First-principles data

α-cristobalite SiO₂(101) at a single-silanol coverage of 4.9 groups/nm², etch step (*O)SiF3 + COF2(g) → *OCOF + SiF4(g) (COF2 breaking the last Si-O back bond; once the site has reacted with 2 HF), 1.63 nm² slab model / r2SCAN+rVV10 / energy of the highest occupied state of the initial slab, referenced to vacuum: -8.26 eV / position of the slab's lowest empty level prior to reaction, with the vacuum level set to zero: -1.62 eV / dipole change Δμ per cell along the outward surface normal (TS minus starting surface): -0.24 e Å